Computed values

[PBEsol] RuTi3CN (Amm2): density of states N(E) averaged over approximately E_F ± 0.2 eV = 0.746 states/eV per atom
[PBEsol] intermetallic Zr3Au2Cd (P4/mmm), on the lattice of Zr3Au2In: density of states N(E) averaged over approximately E_F ± 0.2 eV = 1.110 states/eV per atom, Drude plasma energy ħω_p averaged over directions = 5.923 eV, bare in-plane plasma frequency ω_p,ab = 6.336 eV, ħω_p,c = 4.994 eV, directionally averaged resistivity–mean free path product = 7.391 10⁻¹⁶ Ω m², ρλ figure of merit for basal-plane transport = 6.307 10⁻¹⁶ Ω m²
[LDA] BaLa (P-6m2): density of states N(E) averaged over approximately E_F ± 0.2 eV = 1.873 states/eV per atom
[r2SCAN+SOC] ordered In0.75Al0.25P0.5Sb0.5 (P3m1), on the lattice of Ga3AlP2Sb2: density of states N(E) averaged over approximately E_F ± 0.2 eV = 0.088 states/eV per atom